Hf₄C₂BiTe (P6̄m2) by r2SCAN → elastic constant (C11) 230 GPa, elastic constant (C12) 113 GPa, elastic constant (C13) 88.9 GPa, elastic constant (C33) 253 GPa, elastic constant (C44) 95.8 GPa